Simulation summary

[HSE06 hybrid DFT] baddeleyite (O2Zr), vacancy–Ti complex (V_O–Ti_Zr), charge 0, spin 1, on the O site with 3 Zr at a mean 2.09 Å, about C1 symmetry, nucleus: O with 2 Zr at 2.03 to 2.09 Å and 1 Ti at 2.04 Å, 2.04 Å from the atom with the most spin: ¹⁷O Fermi contact term = 2.66 MHz, ¹⁷O dipolar hyperfine coupling T (A∥ = a_iso + 2T) = -1.54 MHz, ¹⁷O quadrupole coupling constant = 1.15 MHz, η = 0.86, site spin magnetisation (Voronoi-cell integration) = 0.031 electrons, l = 0 projected spin population in the atom's PAW sphere = -0.001 electrons
[r2SCAN on HSE06 geometries] α-quartz GeO2 (P3_121), Si–Al complex (Si_Ge–Al_Ge), charge 0, spin 1/2, about C1 symmetry, nucleus: O with 1 Al at 1.72 Å and 1 Ge at 1.72 Å, 2.68 Å from the atom with the most spin (remark: HSE06, which gave the structure, may spread the hole too far; in a test radical the isotropic part was over 25% off the all-electron value): ¹⁷O Fermi contact term = -22.4 MHz, ¹⁷O dipolar hyperfine coupling T (A∥ = a_iso + 2T) = -27.7 MHz
[r2SCAN on HSE06 geometries] o-HfO2 (Pca2_1), Ti–Sc complex (Ti_Hf–Sc_Hf), charge 0, spin 1/2, about C1 symmetry, nucleus: O with 1 Ti at 2.03 Å and 2 Hf at 2.08 to 2.16 Å, 2.56 Å from the atom with the most spin (remark: a lower, rearranged state exists; the electron may be partly the host's own; in a test radical the isotropic part was over 25% off the all-electron value): ¹⁷O Fermi contact term = -14.6 MHz, ¹⁷O dipolar hyperfine coupling T (A∥ = a_iso + 2T) = -15.0 MHz
[DD-PBE0 on HSE06 geometries] α-Al2O3, Mg–C complex (Mg_Al–C_O), charge -1, spin 1, about C1 symmetry, nucleus: O with 4 Al at 1.85 to 2.00 Å, 2.66 Å from the atom with the most spin: ¹⁷O Fermi contact term = -10.3 MHz, ¹⁷O dipolar hyperfine coupling T (A∥ = a_iso + 2T) = -3.52 MHz, ¹⁷O quadrupole coupling constant = 2.68 MHz, site spin magnetisation (Voronoi-cell integration) = 0.041 electrons
[PBEsol on HSE06 geometries] low quartz (O2Si), Na–Ge complex (Na_i–Ge_Si), charge 0, spin 1/2, about C1 symmetry, nucleus: O with 1 Si at 1.59 Å and 1 Ge at 1.82 Å, 1.82 Å from the atom with the most spin (remark: this charge is never the stable one): ¹⁷O Fermi contact term = -119 MHz, ¹⁷O dipolar hyperfine coupling T (A∥ = a_iso + 2T) = -27.0 MHz, site spin magnetisation (Voronoi-cell integration) = 0.170 electrons
[HSE06 hybrid DFT] zircon-type O4SiZr, Y–La complex (Y_Zr–La_Zr), charge 0, spin 1, about C1 symmetry, nucleus: O with 1 Si at 1.60 Å, 1 Y at 2.29 Å and 1 La at 2.40 Å, 5.61 Å from the atom with the most spin (remark: the defect's images may have set the spin's place): ¹⁷O Fermi contact term = -9.35 MHz, ¹⁷O dipolar hyperfine coupling T (A∥ = a_iso + 2T) = -29.5 MHz, ¹⁷O quadrupole coupling constant = -6.30 MHz, η = 0.81, site spin magnetisation (Voronoi-cell integration) = 0.354 electrons, l = 0 projected spin population in the atom's PAW sphere = 0.005 electrons
[r2SCAN on HSE06 geometries] zircon-type HfO4Si, substitutional Ge on the Hf site, charge +1, spin 1/2, about C1 symmetry, nucleus: O with 1 Si at 1.64 Å and 2 Hf at 2.15 to 2.24 Å, 2.53 Å from the atom with the most spin (remark: in a test radical the isotropic part was over 25% off the all-electron value): ¹⁷O Fermi contact term = -22.4 MHz, ¹⁷O dipolar hyperfine coupling T (A∥ = a_iso + 2T) = -21.3 MHz
[PBEsol on HSE06 geometries] beta-Ga2O3, Fe–F complex (Fe_Ga–F_O), charge 0, spin 2, on the O site with 3 Ga at a mean 1.91 Å and the Ga site with 6 O at a mean 2.00 Å, about C1 symmetry, nucleus: O with 2 Ga at 1.80 to 1.90 Å and 1 Fe at 2.06 Å, 2.06 Å from the atom with the most spin: ¹⁷O Fermi contact term = -12.0 MHz, ¹⁷O dipolar hyperfine coupling T (A∥ = a_iso + 2T) = -2.04 MHz, ¹⁷O quadrupole coupling constant = -4.10 MHz, site spin magnetisation (Voronoi-cell integration) = 0.075 electrons
[DD-PBE0 on HSE06 geometries] ordered Hf0.5Zr0.5O2 (Pc), W–Mg complex (W_Hf–Mg_Hf), polar orthorhombic phase, Hf and Zr in alternate (001) planes, charge +1, spin 1/2, about C1 symmetry, nucleus: O with 2 Zr at 2.04 to 2.12 Å and 1 Hf at 2.16 Å, 2.8 Å from the atom with the most spin: ¹⁷O Fermi contact term = -5.10 MHz, ¹⁷O dipolar hyperfine coupling T (A∥ = a_iso + 2T) = -4.64 MHz, ¹⁷O quadrupole coupling constant = 2.10 MHz, site spin magnetisation (Voronoi-cell integration) = 0.024 electrons
[r2SCAN on HSE06 geometries] hexagonal La2O3 (P-3m1), Al on La's site next to Sr on La's site, charge 0, spin 1/2, about C1 symmetry, nucleus: O with 4 La at 2.38 to 2.47 Å, 2.91 Å from the atom with the most spin (remark: a lower, rearranged state exists; in a test radical the isotropic part was over 25% off the all-electron value): ¹⁷O Fermi contact term = -6.41 MHz, ¹⁷O dipolar hyperfine coupling T (A∥ = a_iso + 2T) = -7.31 MHz
[PBEsol on HSE06 geometries] MgO (Fm-3m), Tc on Mg's site, charge 0, spin 1/2, about D4h symmetry, nucleus: O with 5 Mg at 2.07 to 2.12 Å and 1 Tc at 2.15 Å, 2.15 Å from the atom with the most spin, mean of 4 alike: ¹⁷O Fermi contact term = 0.41 MHz, ¹⁷O dipolar hyperfine coupling T (A∥ = a_iso + 2T) = -6.62 MHz, ¹⁷O quadrupole coupling constant = -2.36 MHz, site spin magnetisation (Voronoi-cell integration) = 0.046 electrons
[PBEsol on HSE06 geometries] tetragonal O3SrTi, substitutional Cr on the Ti site, charge -1, spin 3/2, about C1 symmetry, nucleus: O with 2 Ti at 1.89 to 2.03 Å and 3 Sr at 2.71 to 2.78 Å, 4.31 Å from the atom with the most spin, mean of 2 alike (remark: some of the distortion may be the host's own; its structure isn't quite that of the measured centre): ¹⁷O Fermi contact term = 0.02 MHz, ¹⁷O dipolar hyperfine coupling T (A∥ = a_iso + 2T) = -0.29 MHz, ¹⁷O quadrupole coupling constant = -0.56 MHz, site spin magnetisation (Voronoi-cell integration) = 0.004 electrons
[PBEsol on HSE06 geometries] wurtzite OZn (P6_3mc), In–Ag complex (In_Zn–Ag_Zn), charge +1, spin 1/2, about C1 symmetry, nucleus: O with 3 Zn at 1.93 to 1.99 Å and 1 Ag at 2.07 Å, 2.07 Å from the atom with the most spin: ¹⁷O Fermi contact term = -10.2 MHz, ¹⁷O dipolar hyperfine coupling T (A∥ = a_iso + 2T) = -21.2 MHz, ¹⁷O quadrupole coupling constant = -1.59 MHz, site spin magnetisation (Voronoi-cell integration) = 0.133 electrons
[DD-PBE0 on HSE06 geometries] rutile (O2Ti), substitutional Pd on the Ti site, charge -2, spin 1, about D2h symmetry, nucleus: O with 3 Ti at 1.95 to 1.96 Å, 4.55 Å from the atom with the most spin, mean of 2 alike: ¹⁷O Fermi contact term = -0.89 MHz, ¹⁷O dipolar hyperfine coupling T (A∥ = a_iso + 2T) = -0.47 MHz, ¹⁷O quadrupole coupling constant = 1.25 MHz, site spin magnetisation (Voronoi-cell integration) = 0.005 electrons
[DD-PBE0 on HSE06 geometries] GaInO4Zn (P2/m), O vacancy, Ga and Zn ordered in rows, charge +1, spin 1/2, on the O site with 3 In and 1 Zn at a mean 2.12 Å, about Cs symmetry, nucleus: O with 2 Ga at 1.90 Å and 1 Zn at 1.94 Å, 3.21 Å from the atom with the most spin (remark: this charge is never the stable one): ¹⁷O Fermi contact term = -24.8 MHz, ¹⁷O dipolar hyperfine coupling T (A∥ = a_iso + 2T) = -3.21 MHz, ¹⁷O quadrupole coupling constant = 5.61 MHz, site spin magnetisation (Voronoi-cell integration) = 0.025 electrons